Calculated properties

InGa3Te3Se (P3m1), Ge substituting for Ga (site 1 of 3), 1 in 12 by r²SCAN+D3(BJ) (remark: doubtful) → substitution energy 1.47 eV
AuAg7 (Fm-3m), Mg substituting for Ag (next to 12 Ag), 1 in 28 by r2SCAN → density of states within about 0.4 eV of the Fermi level 0.265 states/eV per atom
(110) Al1 La2 Mg1 surface (Fm-3m), d_slab = 13.5 Å by r2SCAN → density of states within about 0.2 eV of the Fermi level 0.913 states/eV per atom
Al2 Ca1 Pt3 (P6/mmm) by PBEsol → bulk modulus 148 GPa
(001) Mo3 W4 surface (C2/m), d_slab = 15.6 Å by r2SCAN → mean distance to the nearest neighbour 2.657 Å, distance between the film's outermost nuclei 14.48 Å, shortest distance between two atoms 2.555 Å
Ba2Sn3O8 (C2/m) by PBEsol → energy of formation -2.19 eV/atom
Cs2 H4 Pd1 (P4_2/mnm), v_{H}^{×} (site 2 of 2), 28-atom host supercell by LDA → net spin moment of the cell 1 μB, largest spin moment on one atom 0.260 μB
(110) Rh1 Zn8 surface (I4/mmm), d_slab = 11.5 Å by LDA → calculated band gap 0.00 eV
diamond-cubic germanium, Ru_{Ge}, substituted fraction x = 1/54 by HSE06 → calculated widest gap near the Fermi level 0.768 eV, calculated gap between filled and empty levels 0.768 eV
(110) Mn4 Nb5 W1 surface (P4/mmm), d_slab = 6.5 Å by HSE06 → density of states within about 0.2 eV of the Fermi level 0.466 states/eV per atom, spin polarisation near the Fermi level -20.91 %, largest spin moment on one atom 3.772 μB
(11-20) Ba2 Ga1 Pt1 surface (R3m), d_slab = 4.5 Å by HISS (remark: doubtful: it includes the strain energy of another functional's geometry) → surface energy 0.43 J/m2
L12 TaRh3 (Pm-3m), Na substituting for Ta, 1 in 8 by r2SCAN → substitution energy 3.60 eV
(11-20) Ca2 Ga2 Mg2 Sr1 surface (R-3m), d_slab = 4.8 Å by r2SCAN → calculated band gap 0.00 eV
Ga5BAs6 (P1), S substituting for As (site 5 of 6), 1 in 24 by LDA (remark: doubtful: it includes the strain energy of another functional's geometry) → substitution energy -0.29 eV
Ag3 Al2 Sr1 (P6/mmm), Pd_{Ag}, substituted fraction x = 1/18 by PET-OMAD-S (machine-learned potential) → substitution energy -1.05 eV
(010) In2 Mn1 O8 Te1 surface (Cmmm), d_slab = 10.4 Å by r2SCAN → surface energy 0.63 J/m2